BEEF-vdW on rev-vdW-DF2 geometries predicts that an ordered monolayer of the carboxylic acid C5H10O2 (R-COOH → RCOO* + ½ H2, R = butyl) on clean RuAl(110) surface (areal density 3.19 nm⁻², 2-molecule supercell) (remark: this kind of calculation missed its lab check; r2SCAN+rVV10's magnetism here may be an artefact; such changes were mostly too negative) has a work function shift ΔΦ on coating of -1.05 eV.
optB88-vdW on rev-vdW-DF2 geometries gives an ordered monolayer of the phosphonic acid C18H39O3P (R-PO(OH)2 → RPO3H* + ½ H2, R = octadecyl) on bare ZrN(100) (3.82 molecules per nm², 2 per cell) (remark: this kind of calculation missed its lab check; such changes were mostly too negative; noisy by about 0.05 eV) a work function shift ΔΦ on coating of 0.29 eV.
optB88-vdW on rev-vdW-DF2 geometries gives an ordered monolayer of the thiol C12H10S (R-SH → RS* + H*, R = biphenyl-4-yl, H* on a surface anion) on bare AlN(10-10) (2.59 molecules per nm², 2 per cell) (remark: this kind of calculation missed its lab check; such changes were mostly too negative) a work function shift relative to the uncoated surface, from the vacuum potential step in the absence of band bending of -0.50 eV.
r2SCAN+rVV10 on rev-vdW-DF2 geometries gives an ordered monolayer of the thiol C6H6S (R-SH → RS* + H*, R = phenyl, H* on a surface anion) on bare α-Al2O3(1-102) (4.11 molecules per nm², 2 per cell) (remark: this kind of calculation missed its lab check; such changes were mostly too negative) a work function shift relative to the uncoated surface, from the vacuum potential step in the absence of band bending of 0.37 eV.
BEEF-vdW on rev-vdW-DF2 geometries predicts that an ordered monolayer of the aminosilane C10H17NSi (O-H* + R-SiMe2(NMe2) → O-SiMe2R* + HNMe2, R = phenyl) on α-quartz SiO2(10-10) with 7.6 vicinal silanols per nm² (2.55 molecules per nm², 2 per cell) (remark: this kind of calculation missed its lab check; such changes were mostly too negative) has a work function shift relative to the uncoated surface, from the vacuum potential step in the absence of band bending of -1.12 eV.
BEEF-vdW on rev-vdW-DF2 geometries gives an ordered monolayer of the alkyne C20H38 (R-C≡CH → RCC* + ½ H2, R = octadecyl) on (111) face of bare platinum (areal density 5 nm⁻², 1-molecule supercell) (remark: this kind of calculation missed its lab check; such changes were mostly too negative) a work function shift ΔΦ on coating of -1.90 eV.
BEEF-vdW on rev-vdW-DF2 geometries gives an ordered monolayer of the thiol C11H24OS (R-SH → RS* + ½ H2, R = 11-hydroxyundecyl) on bare Al(111) (3.63 molecules per nm², 1 per cell) (remark: this kind of calculation missed its lab check; such changes were mostly too negative; a thicker slab binds a little more weakly) a work function shift ΔΦ on coating of -1.20 eV.
optB88-vdW on rev-vdW-DF2 geometries predicts that an ordered monolayer of C6H6O (R-OH → RO* + H*, R = phenyl, H* on a surface anion) on bare monoclinic ZrO2(-111) (2.25 molecules per nm², 1 per cell) (remark: this kind of calculation missed its lab check; such changes were mostly too negative) has a work function shift relative to the uncoated surface, from the vacuum potential step in the absence of band bending of -0.53 eV.